Simulation summary

formula; space group; method; result
Ga2CrSbO8; Cmmm; r2SCAN+U; "hole mass along the b-axis 1.6 m0; effective mass of holes in the a direction 2.0 m0; c-axis hole effective mass 2.1 m0"
Br5Na2Sb; C2, No. 5; r2SCAN+rVV10; "hole mass along the b-axis 0.42 m0; hole effective mass m_h* at 7° from [001] 1.9 m0; m_h at 7° to the (100) plane normal 5.0 m0"
strontium cobalt tungsten oxide (Sr2CoWO6); P-1, No. 2; r2SCAN+U; "hole effective mass at 5 degrees from the crystallographic a direction 2.6 m0; effective mass of holes at 32° to the b-axis 9.5 m0; effective hole mass along a direction tilted 20° from the normal to the a–b plane 18 m0"
niobium cobalt indium antimonide (Nb2Co2InSb); I-42d, No. 122; r2SCAN; "m_h* (ab plane) 0.39 m0; c-axis hole effective mass 1.8 m0"